DFT results

Sn cluster with 3 atoms on a free-standing MoS2 single layer containing V_S at one in 16 top S sites, lowest-energy 3D or upright configuration | r²SCAN+rVV10 | minimum intra-cluster Sn-Sn bond length: 2.77 angstrom | minimum distance to surface S atoms: 2.76 angstrom | cluster charge by Bader (QTAIM) partitioning: 0.84 e | net spin magnetisation of the cluster by Hirshfeld partitioning: 1.3 μB | adhesion energy from a single-point free-cluster reference at the supported geometry (positive if bound): 3.20 eV
Sn_4 on TiN(111):F, with F in all sites of the next N layer, lowest-energy 3D or upright configuration | r²SCAN+rVV10 (remark: an idealized termination) | minimum intra-cluster Sn-Sn bond length: 2.82 angstrom | minimum distance to surface F atoms: 3.44 angstrom | cluster charge by Bader (QTAIM) partitioning: 0.08 e | net spin magnetisation of the cluster by Hirshfeld partitioning: 0.0 μB | adhesion energy from a single-point free-cluster reference at the supported geometry (positive if bound): 0.36 eV
Sn_6/β-Si3N4(0001) (bare surface), energetically best arrangement flat on the substrate | r²SCAN+rVV10 (remark: the surface is metastable, as it has a lower form) | minimum intra-cluster Sn-Sn bond length: 3.34 angstrom | minimum distance to surface N atoms: 2.17 angstrom | cluster charge by Bader (QTAIM) partitioning: 4.17 e | net spin magnetisation of the cluster by Hirshfeld partitioning: 0.0 μB | adhesion energy from a single-point free-cluster reference at the supported geometry (positive if bound): 19.99 eV
a 4-atom Sn cluster on α-cristobalite SiO2(101) with 2.4 OSiMe3 and 2.4 OH per nm², lowest heaped or upright form | r²SCAN+rVV10 (remark: may include a change of the surface itself) | minimum intra-cluster Sn-Sn bond length: 2.80 angstrom | minimum distance to surface H atoms: 2.93 angstrom | cluster charge by Bader (QTAIM) partitioning: 0.12 e | net spin magnetisation of the cluster by Hirshfeld partitioning: 0.0 μB | adhesion energy from a single-point free-cluster reference at the supported geometry (positive if bound): 0.54 eV